Computed values

| formula | space group | functional | remark | energy of mixing ΔE_mix (reference states: ZnS and CdS, both in space group F4̄3m) [meV/atom] |
|---|---|---|---|---|
| tetragonal ordered Zn₀.₅Cd₀.₅S | P4̄m2, tetragonal | HISS | doubtful: it includes the strain energy of another functional's geometry | 18.27 |